Simulation summary

compound, space group, theory, occupation n_3p per K atom, centre of gravity of the occupied K 3p states with respect to the top of the valence band [eV], occupation n_4p per Br atom, centre of gravity of the occupied Br 4p states with respect to the top of the valence band [eV], occupation n_2p per F atom, centre of gravity of the occupied F 2p states with respect to the top of the valence band [eV]
KBr2F11, I4/mcm, r²SCAN, 6.0, -10.17, 2.1, -7.39, 5.4, -2.91